Calculated properties

- gallium(III) nitride (GaN), Ga-site Ir, charge +1, spin 1/2, about Cs symmetry, nucleus: Ga with 4 N at 1.93 to 1.94 Å, 3.26 Å from the atom with the most spin, mean of 2 alike: HSE (remark: the isotropic part lacks core polarization) isotropic ⁶⁹Ga hyperfine coupling a 21.5 MHz, axial ⁶⁹Ga hyperfine coupling b (A∥ = a + 2b) 3.68 MHz